Computed values

Compound  Symmetry  Theory  Atomic volume [Å^3/atom]
Na7Ba14CaN6  R-3c  r2SCAN+rVV10  41.6
Rb4La3CeO8  R-3m  r2SCAN+U  19.6
Rb3Ba2RuO6  C2/m  r2SCAN  18.6
SrCaCuO3  Imm2  r2SCAN+U  13.5
VAlGe  P4/nmm  r2SCAN  15.4
TiPd8Al2  Immm  r2SCAN  15.0
Zr3Ti13  Amm2  r2SCAN  18.5
C7H4N3OTl  P21/c  r2SCAN+rVV10  12.0
BaUNbO6  P-31c  r2SCAN+U  17.0
Ba6SrCa8  R-3  r2SCAN  52.7
C10H8F3NO3S  P21  r2SCAN+rVV10  10.0
NbNi2Ir  P4/mmm  r2SCAN  13.1
TlCu3Co4O12  Im-3  r2SCAN+U  8.9
BaMgZnIn2  I-4m2  r2SCAN  27.7
Ba3Th2PuN6  C2/m  r2SCAN  19.3
Ca2AuGe2  C2/m  r2SCAN  22.6